Simulation summary

LuAuPd4 (F-43m)
functional: MS0
N(E) within ~0.2 eV of E$_F$: 0.514 states/eV per atom

FeNiPt2 (P-1)
functional: r²SCAN
N(E) within ~0.2 eV of E$_F$: 0.575 states/eV per atom
spin polarization ratio near the Fermi energy: -51.22 %
maximum local spin moment: 3.403 μ_B